glassy 49.4ZrO2–23.5La2O3–18.5BaO–8.6GeO2 (mol%) by r²SCAN with HSE06's shift (remark: a learned potential made the glass) -> theoretical Tauc-plot optical bandgap 5.27 eV, refractive index at 633 nm 2.017
glassy 76.5SiO2–23.5B2O3 (mol%) by r²SCAN with HSE06's shift (remark: a learned potential made the glass) -> theoretical Tauc-plot optical bandgap 8.31 eV, refractive index at 633 nm 1.464
glassy Ge24S46Te30 by r²SCAN with HSE06's shift (remark: a learned potential made the glass) -> refractive index at 1550 nm 2.639
amorphous Al36Ge30Zr19La15 oxide by r²SCAN+rVV10 (remark: a learned potential made the glass) -> gravimetric density 4.608 g/cc, modulus of elasticity in tension 104 GPa, average cation coordination number 5.29, average nearest-neighbor bond length 2.035 Å, formation energy relative to the pure elements -2.92 eV atom⁻¹
glassy 67.5SiO2–22.5B2O3–9.9La2O3 (mol%) by r²SCAN (remark: a learned potential made the glass) -> static k value 6.31
amorphous Al60Zr26Mg14 oxide by r²SCAN+rVV10 (remark: a learned potential made the glass) -> gravimetric density 3.868 g/cc, modulus of elasticity in tension 144 GPa, average cation coordination number 5.12, average nearest-neighbor bond length 1.943 Å, formation energy relative to the pure elements -3.31 eV atom⁻¹
glassy 74.2SiO2–14.5B2O3–11.3La2O3 (mol%) by r²SCAN (remark: a learned potential made the glass) -> static k value 6.55
glassy Hf0.71Al0.29O0.742N0.742 by r²SCAN with HSE06's shift (remark: a learned potential made the glass) -> theoretical Tauc-plot optical bandgap 3.53 eV, refractive index at 633 nm 2.341
amorphous Si65Al23B12 oxynitride with 65% N by r²SCAN (remark: a learned potential made the glass) -> static k value 7.64
amorphous Al58Si24Ta18 oxide by r²SCAN with HSE06's shift (remark: a learned potential made the glass) -> theoretical Tauc-plot optical bandgap 5.14 eV, refractive index at 633 nm 1.725
amorphous Si93Zr7 oxynitride with 71% N by r²SCAN (remark: a learned potential made the glass) -> static k value 8.96
amorphous Hf35Si34Ta31 oxide by r²SCAN+rVV10 (remark: a learned potential made the glass) -> gravimetric density 6.323 g/cc, modulus of elasticity in tension 90.7 GPa, average cation coordination number 5.20, average nearest-neighbor bond length 1.926 Å, formation energy relative to the pure elements -3.20 eV atom⁻¹
amorphous Nb21Te79 oxide by r²SCAN+rVV10 (remark: a learned potential made the glass) -> gravimetric density 5.355 g/cc, modulus of elasticity in tension 51.8 GPa, average cation coordination number 4.42, average nearest-neighbor bond length 1.967 Å, formation energy relative to the pure elements -1.51 eV atom⁻¹
glassy 37Ta2O5–13.7SiO2–49.3TeO2 (mol%) by r²SCAN (remark: a learned potential made the glass) -> static k value 16.9
glassy La0.54Zr0.32Si0.14O0.812N0.612 by r²SCAN+rVV10 (remark: a learned potential made the glass) -> gravimetric density 5.661 g/cc, modulus of elasticity in tension 92.8 GPa, average cation coordination number 5.78, average nearest-neighbor bond length 2.325 Å, formation energy relative to the pure elements -2.69 eV atom⁻¹
non-crystalline Co54P24Fe22 by r²SCAN (remark: a learned potential made the glass) -> gravimetric density 7.675 g/cc, average number of nearest neighbors per atom 12.0, average nearest-neighbor bond length 2.498 Å, formation energy relative to the pure elements -0.164 eV atom⁻¹